Calculated properties

We ran harmonic transition-state theory on optB88-vdW//rev-vdW-DF2 on the reaction AlH₃Br* + ZrBr₃* → ZrHBr₃* + AlH₂Br* on D0₂₃-structured ZrAl₃(110) with Al termination (remark: the same calculation in rev-vdW-DF2 missed its lab check on barriers) and found that its log10 of the forward rate constant in s⁻¹ (200 °C, per site at unit coverages) is 12.0, its log10 of the forward rate constant in s⁻¹ (300 °C, per site at unit coverages) is 12.2, its log10 of the forward rate constant in s⁻¹ (400 °C, per site at unit coverages) is 12.4 and its log10 of the backward rate constant in s⁻¹ (300 °C, per site at unit coverages) is 5.6.
We ran harmonic transition-state theory on optB88-vdW//rev-vdW-DF2 on the reaction C2H6* → C2H5* + H* on Al/Ru-terminated RuAl(110) (remark: the same calculation in rev-vdW-DF2 missed its lab check on barriers) and found that its log10 of the forward rate constant in s⁻¹ (200 °C) is 6.2, its log10 of the forward rate constant in s⁻¹ (300 °C) is 7.4, its log10 of the forward rate constant in s⁻¹ (400 °C) is 8.2, its log10 of the backward rate constant in s⁻¹ (300 °C, per site at unit coverages) is 7.7 and its log10 of the reaction probability per collision from the gas (300 °C) is -4.0.
When the elementary step Ta(N(CH₃)₂)5(NH₃)* → Ta(N(CH₃)₂)4(NH₃)* + N(CH₃)₂* on the N-terminated ε-TaN(10-11) surface is calculated with harmonic transition-state theory on optB88-vdW//rev-vdW-DF2 (remark: the same calculation in rev-vdW-DF2 missed its lab check on barriers), the log10 of the forward rate constant in s⁻¹ (200 °C) is 12.6, the log10 of the forward rate constant in s⁻¹ (300 °C) is 12.6, the log10 of the forward rate constant in s⁻¹ (400 °C) is 12.6 and the log10 of the backward rate constant in s⁻¹ (300 °C, per site at unit coverages) is -11.6.
When the reaction SiHF2* → SiF2* + H* on Mo/Si-terminated tetragonal MoSi2(110) is calculated with harmonic transition-state theory on r2SCAN+rVV10//rev-vdW-DF2 (remark: the same calculation in rev-vdW-DF2 missed its lab check on barriers; the saddle has no imaginary mode on a rigid slab; the saddle is mainly another motion than the bond's breaking), the log10 of the forward rate constant in s⁻¹ (200 °C) is 10.5, the log10 of the forward rate constant in s⁻¹ (300 °C) is 11.0, the log10 of the forward rate constant in s⁻¹ (400 °C) is 11.3 and the log10 of the backward rate constant in s⁻¹ (300 °C, per site at unit coverages) is 10.7.
We ran harmonic transition-state theory on RPBE//rev-vdW-DF2 on the reaction Ir(Me-amd)(CO)2* + O* → Ir(CH3NC(CH3)NCH2)(CO)2* + OH* on Ir(111) precovered with 7.4 O per nm² (1.61 nm² cell, Me-amd: N,N'-dimethylacetamidinate) (remark: may be too fast, as any rise to the separated fragments isn't counted) and found that its log10 of the forward rate constant in s⁻¹ (200 °C, per site at unit coverages) is 10.6, its log10 of the forward rate constant in s⁻¹ (300 °C, per site at unit coverages) is 11.3 and its log10 of the forward rate constant in s⁻¹ (400 °C, per site at unit coverages) is 11.9.
We ran harmonic transition-state theory on optB88-vdW//rev-vdW-DF2 on the reaction Ru(C2H5)Cp(CO)2* → Ru(CH3CH)Cp(CO)2* + H* on Ru(10-11) (remark: the same calculation in rev-vdW-DF2 missed its lab check on barriers; the barrier may be far too high, as the path may not begin at the reactant's lowest pose) and found that its log10 of the forward rate constant in s⁻¹ (200 °C) is 7.9, its log10 of the forward rate constant in s⁻¹ (300 °C) is 8.9, its log10 of the forward rate constant in s⁻¹ (400 °C) is 9.6 and its log10 of the reaction probability per collision from the gas (300 °C) is 0.0.
We ran harmonic transition-state theory on RPBE//rev-vdW-DF2 on the reaction HfCp2Cl2* → HfCpCl2* + (Cp)* on Hf/N-terminated HfN(100) (remark: DFT didn't follow the whole path) and found that its log10 of the forward rate constant in s⁻¹ (200 °C) is -0.1, its log10 of the forward rate constant in s⁻¹ (300 °C) is 2.0, its log10 of the forward rate constant in s⁻¹ (400 °C) is 3.5, its log10 of the backward rate constant in s⁻¹ (300 °C, per site at unit coverages) is -4.0 and its log10 of the reaction probability per collision from the gas (300 °C) is -10.4.
When the reaction MoH2Cp2* + O* → MoH2(cyclo[CCHCHCHCH])(Cp)* + OH* on Mo(111) is calculated with harmonic transition-state theory on optB88-vdW//rev-vdW-DF2 (remark: the same calculation in rev-vdW-DF2 missed its lab check on barriers; an adsorbate's ring lies on the surface, and has nearly left its metal; further bonds break past the saddle), the log10 of the forward rate constant in s⁻¹ (200 °C, per site at unit coverages) is 0.3, the log10 of the forward rate constant in s⁻¹ (300 °C, per site at unit coverages) is 2.5, the log10 of the forward rate constant in s⁻¹ (400 °C, per site at unit coverages) is 4.1 and the log10 of the backward rate constant in s⁻¹ (300 °C, per site at unit coverages) is 4.4.